Computed values

At the HSE06 level, Ni2B (I4/mcm) (+1% uniaxial strain along [001], other dimensions held) shows a near-Fermi-level density of states (DOS, window half-width ≈ 0.2 eV) of 0.363 states/eV per atom. According to PBEsol, BaBi$_{2}$Pd (Cmcm) has a near-Fermi-level density of states (DOS, window half-width ≈ 0.2 eV) of 0.341 states/eV per atom. According to HSE06, UGe3 (Pm-3m) has a near-Fermi-level density of states (DOS, window half-width ≈ 0.2 eV) of 0.603 states/eV per atom, a ⟨v$_{F}$⟩ of 4.454 10⁵ m/s, a C11 of 105.8 GPa, a C12 of 123.0 GPa and a C44 of 7.23 GPa. At the TPSS level, Al$_{3}$Ni$_{2}$ (I4/mmm) shows a near-Fermi-level density of states (DOS, window half-width ≈ 0.2 eV) of 0.263 states/eV per atom. At the r2SCAN level, OsRhPtNi (Pmmm) (+1.2% biaxial strain in the (010) plane) shows a near-Fermi-level density of states (DOS, window half-width ≈ 0.2 eV) of 1.423 states/eV per atom, a ⟨v$_{F}$⟩ of 3.133 10⁵ m/s, an energy relative to the unstrained structure of 5.354 meV/atom and a mean biaxial stress (tension positive) of 5.125 GPa. According to r2SCAN, Cd$_{6}$LaSc (P4/mmm) (-0.8% biaxial strain in the (001) plane) has a near-Fermi-level density of states (DOS, window half-width ≈ 0.2 eV) of 0.357 states/eV per atom, an energy relative to the unstrained structure of 0.329 meV/atom and a mean biaxial stress (tension positive) of -0.441 GPa. According to r2SCAN, Ag$_{2}$Al$_{3}$Mo$_{2}$Ni (P4mm) has a near-Fermi-level density of states (DOS, window half-width ≈ 0.2 eV) of 0.436 states/eV per atom, a spin polarization P close to the Fermi level of -0.39 %, a shear modulus (VRH average) of 65.91 GPa, a Hill-averaged Young's modulus of 172.8 GPa, a C11 of 217.4 GPa and a C12 of 163.6 GPa. At the r²SCAN+rVV10 level, Sb$_{2}$VZr$_{6}$ (P$\bar{6}$2m) shows a near-Fermi-level density of states (DOS, window half-width ≈ 0.2 eV) of 0.765 states/eV per atom. According to PBEsol, Ni3Sn-type Mn$_{3}$Sn has a near-Fermi-level density of states (DOS, window half-width ≈ 0.2 eV) of 1.043 states/eV per atom, a spin polarization P close to the Fermi level of 23.30 %, a shear modulus (VRH average) of 77.78 GPa, a Hill-averaged Young's modulus of 202.8 GPa, a C11 of 277.3 GPa and a C12 of 129.9 GPa. According to HSE06, InPd$_{4}$ (Imma) has a near-Fermi-level density of states (DOS, window half-width ≈ 0.2 eV) of 0.427 states/eV per atom. At the PBEsol level, UAs (Pm-3m) shows a near-Fermi-level density of states (DOS, window half-width ≈ 0.2 eV) of 2.371 states/eV per atom, a ⟨v$_{F}$⟩ of 1.381 10⁵ m/s, a spin polarization P close to the Fermi level of 81.24 %, a shear modulus (VRH average) of 32.21 GPa, a Hill-averaged Young's modulus of 88.20 GPa and a C11 of 181.5 GPa. According to LDA, Sb$_{3}$Sn (R$\bar{3}$m) (+2% uniaxial strain along [11-20]) has a near-Fermi-level density of states (DOS, window half-width ≈ 0.2 eV) of 0.317 states/eV per atom.